Task: estimate the transition-state theory on r2SCAN+rVV10 result for the reaction CoCp2 → C10H9Co* + H* (by C-H scission; CoCp2 = bis(cyclopentadienyl)cobalt) at a full inhibitor layer of butanethiol (bound by BuSH → C4H9S* + ½ H2; 6.1 per nm²) on bare copper(111) (1.48 nm² supercell, gas pressure 10 Pa) (remark: not checked against measurements; a structure isn't fully relaxed; a surface atom is drawn up, over an unknown barrier; from a constrained structure, not a true saddle; includes a rearrangement of the surface; the final products' energy is unknown; the inhibitors move aside, over an unknown barrier; with estimated vibrations).
Answer: common logarithm of the net per-site reaction rate in s⁻¹ at 150 °C, competition from other reactions ignored -49.8, common logarithm of the net per-site reaction rate in s⁻¹ at 250 °C, competition from other reactions ignored -40.5 and common logarithm of the net per-site reaction rate in s⁻¹ at 350 °C, competition from other reactions ignored -34.2

Q: What does transition-state theory on HSE06-D3(BJ)//r2SCAN+rVV10 give for the reaction C4H12NOSi* + H* → C4H13NOSi at a full inhibitor layer of bis(dimethylamino)dimethylsilane (bound by SiMe2(NMe2)2 + H* → SiC4H12N* + C2H7N; 2.0 per nm²) on β-Si3N4(0001) with 6.0 OH and 6.0 NH per nm² (1.50 nm² cell) (remark: r2SCAN+rVV10 missed its lab check on layers' densities and losses; the adsorbed product is no minimum; the product isn't quite the equation's; the products lie above the transition state; the slab has a lower form)?
A: The common logarithm of the net per-site reaction rate in s⁻¹ at 150 °C, competition from other reactions ignored is -33.1, the common logarithm of the net per-site reaction rate in s⁻¹ at 250 °C, competition from other reactions ignored is -23.0, the common logarithm of the net per-site reaction rate in s⁻¹ at 350 °C, competition from other reactions ignored is -16.1 and the common logarithm of the net per-site reaction rate in s⁻¹ at 450 °C, competition from other reactions ignored is -11.1.

Task: estimate the transition-state theory on r2SCAN+rVV10 result for the reaction ethanedithiol → C2H5S2* + H* (ethanedithiol = 1,2-ethanedithiol) on bare tungsten(110) (1.13 nm² supercell, gas pressure 10 Pa) (remark: this method missed its lab check on sticking probabilities; an upper limit; no saddle was found).
Answer: common logarithm of the net per-site reaction rate in s⁻¹ at 150 °C, competition from other reactions ignored 4.4, common logarithm of the net per-site reaction rate in s⁻¹ at 250 °C, competition from other reactions ignored 4.4, common logarithm of the net per-site reaction rate in s⁻¹ at 350 °C, competition from other reactions ignored 4.3 and common logarithm of the net per-site reaction rate in s⁻¹ at 450 °C, competition from other reactions ignored 4.3

Q: What does transition-state theory on optB88-vdW//r2SCAN+rVV10 give for the reaction [C4H12NSi]* + Ru(tmm)(CO)3 → [C4H12NSi]Ru(tmm)(CO)2* + CO (Ru(tmm)(CO)3 = tricarbonyl(trimethylenemethane)ruthenium) at a full inhibitor layer of bis(dimethylamino)dimethylsilane (bound by SiMe2(NMe2)2 + H* → SiC4H12N* + C2H7N; 0.7 per nm²) on methylated amorphous SiO2 with 2.8 Si-CH3/nm² and 1.4 OH/nm² (model of SiOCH) (1.45 nm² supercell, gas pressure 10 Pa) (remark: not checked against measurements; an unconfirmed saddle; one patch of a glass that a learned potential made; the slab may have a lower form; with estimated vibrations)?
A: The common logarithm of the net per-site reaction rate in s⁻¹ at 150 °C, competition from other reactions ignored is -15.3, the common logarithm of the net per-site reaction rate in s⁻¹ at 250 °C, competition from other reactions ignored is -12.5 and the common logarithm of the net per-site reaction rate in s⁻¹ at 350 °C, competition from other reactions ignored is -10.6.

Task: estimate the transition-state theory on rev-vdW-DF2//r2SCAN+rVV10 result for the reaction O-H* + benzaldehyde → O-(benzaldehyde·H)* on amorphous HfO2 with 6.7 OH/nm² (1.19 nm² supercell, gas pressure 10 Pa) (remark: this method missed its lab check on sticking probabilities; one patch of a glass that a learned potential made; the product can fall back, so it assumes a further step that takes 1 s; with estimated vibrations).
Answer: common logarithm of the net per-site reaction rate in s⁻¹ at 150 °C, competition from other reactions ignored -8.7, common logarithm of the net per-site reaction rate in s⁻¹ at 250 °C, competition from other reactions ignored -9.9, common logarithm of the net per-site reaction rate in s⁻¹ at 350 °C, competition from other reactions ignored -10.7 and common logarithm of the net per-site reaction rate in s⁻¹ at 450 °C, competition from other reactions ignored -11.2

Q: What does transition-state theory on optB88-vdW//r2SCAN+rVV10 give for the reaction Hf(NMe2)4 → Hf(NMe2)3* + NMe2* (Hf(NMe2)4 = tetrakis(dimethylamido)hafnium) at a full inhibitor layer of diethyl sulfide (bound by Et2S → C2H5S* + C2H5*; 2.5 per nm²) on bare Ru(0001) (1.57 nm² cell, gas at 10 Pa) (remark: not checked against measurements; a product has no bond to the surface, and might desorb; an unconfirmed saddle; includes a rearrangement of the surface; the inhibitors move aside, over an unknown barrier; the product can fall back, so it assumes a further step that takes 1 s; with estimated vibrations)?
A: The common logarithm of the net per-site reaction rate in s⁻¹ at 150 °C, competition from other reactions ignored is -16.1, the common logarithm of the net per-site reaction rate in s⁻¹ at 250 °C, competition from other reactions ignored is -16.9 and the common logarithm of the net per-site reaction rate in s⁻¹ at 350 °C, competition from other reactions ignored is -17.4.

Q: What does transition-state theory on optB88-vdW//r2SCAN+rVV10 give for the reaction MoCl5 → MoCl4* + Cl* at a full inhibitor layer of butanal (bound by butanal → C4H7O* + ½ H2; 5.9 per nm²) on bare Mo(110) (1.54 nm² cell, gas at 10 Pa) (remark: not checked against measurements; each molecule is taken to wait as the bound ion; from a constrained structure, not a true saddle; other bonds change too; the adsorbed precursor is ionized, so this holds only at about one per cell; the inhibitors move aside, over an unknown barrier; the product can fall back, so it assumes a further step that takes 1 s; the rate leaves out the wait in a deeper state, so may be far too fast; the top may be a constrained point on the way into the layer; with estimated vibrations)?
A: The common logarithm of the net per-site reaction rate in s⁻¹ at 250 °C, competition from other reactions ignored is -3.6, the common logarithm of the net per-site reaction rate in s⁻¹ at 400 °C, competition from other reactions ignored is -5.1 and the common logarithm of the net per-site reaction rate in s⁻¹ at 550 °C, competition from other reactions ignored is -6.8.

Q: What does transition-state theory on r2SCAN+rVV10 give for the reaction O-H* + HfCl4 → O-HfCl3* + HCl at a full inhibitor layer of (dimethylamino)trimethylsilane (bound by SiMe3(NMe2) + H* → SiC3H9* + C2H7N; 2.7 per nm²) on amorphous Al2O3 with 7.2 OH/nm² (1.11 nm² supercell, gas pressure 10 Pa) (remark: not checked against measurements; one patch of a glass that a learned potential made; the slab has a lower form; with estimated vibrations)?
A: The common logarithm of the net per-site reaction rate in s⁻¹ at 150 °C, competition from other reactions ignored is -0.8, the common logarithm of the net per-site reaction rate in s⁻¹ at 250 °C, competition from other reactions ignored is -0.9 and the common logarithm of the net per-site reaction rate in s⁻¹ at 350 °C, competition from other reactions ignored is -1.0.

Task: estimate the transition-state theory on ωB97M-V//r2SCAN+rVV10 result for the reaction N-H* + Ru(EtCp)(dmpd) → N-Ru(dmpd)* + EtCpH (Ru(EtCp)(dmpd) = (2,4-dimethylpentadienyl)(ethylcyclopentadienyl)ruthenium) on AlN(0001) with 0.75 ML NH2 + 0.25 ML NH3 on the surface Al atoms (1.00 nm² supercell, gas pressure 10 Pa) (remark: r2SCAN+rVV10 missed its lab check on sticking probabilities; an upper limit; crowded by its periodic images; the polar slab has an unscreened field; with estimated vibrations).
Answer: common logarithm of the net per-site reaction rate in s⁻¹ at 150 °C, competition from other reactions ignored -34.4, common logarithm of the net per-site reaction rate in s⁻¹ at 250 °C, competition from other reactions ignored -28.1, common logarithm of the net per-site reaction rate in s⁻¹ at 350 °C, competition from other reactions ignored -23.7 and common logarithm of the net per-site reaction rate in s⁻¹ at 450 °C, competition from other reactions ignored -20.6

Q: What does transition-state theory on ωB97M-V//r2SCAN+rVV10 give for the reaction O-H* + HfCl4 → O-HfCl3* + HCl at a full inhibitor layer of pyridine (bound by pyridine + H* → C5H6N*; 1.4 per nm²), less one molecule per cell, on amorphous TiO2 with 4.1 OH/nm² (1.46 nm² supercell, gas pressure 10 Pa) (remark: not checked against measurements; one patch of a glass that a learned potential made; with estimated vibrations)?
A: The common logarithm of the net per-site reaction rate in s⁻¹ at 150 °C, competition from other reactions ignored is -4.4, the common logarithm of the net per-site reaction rate in s⁻¹ at 250 °C, competition from other reactions ignored is -1.0 and the common logarithm of the net per-site reaction rate in s⁻¹ at 350 °C, competition from other reactions ignored is 1.2.

Q: What does transition-state theory on rev-vdW-DF2//r2SCAN+rVV10 give for the reaction butanal → C4H7O* + H* (by C-H scission) on TiN(111), with a full layer of O in the places of the next N, and H on one O in three (0.93 nm² cell, gas at 10 Pa) (remark: this method missed its lab check on sticking probabilities; a by-product's leaving isn't counted; a lower path may exist; the product can fall back, so it assumes a further step that takes 1 s; with estimated vibrations)?
A: The common logarithm of the net per-site reaction rate in s⁻¹ at 150 °C, competition from other reactions ignored is -39.5, the common logarithm of the net per-site reaction rate in s⁻¹ at 250 °C, competition from other reactions ignored is -34.8, the common logarithm of the net per-site reaction rate in s⁻¹ at 350 °C, competition from other reactions ignored is -31.6 and the common logarithm of the net per-site reaction rate in s⁻¹ at 450 °C, competition from other reactions ignored is -29.3.